Simulation summary

Si5C [P-4m2], B substituting for C, 1 in 8 by r2SCAN (remark: doubtful) => substitution energy -0.36 eV